When AlH3 (Fd-3m) is calculated with r2SCAN, the square root of the per-axis mean-square displacement (MSD) of Al at 0 K is 0.054 angstrom and the square root of the per-axis mean-square displacement (MSD) of H at 0 K is 0.137 angstrom. When SrAlIO6 (P-31c) (300 K) is calculated with r2SCAN, the a-axis phonon thermal conductivity κph is 10 W m⁻¹ K⁻¹, the b-direction phonon thermal conductivity kph is 10 W m⁻¹ K⁻¹ and the LTC along the c-axis is 5.3 W m⁻¹ K⁻¹.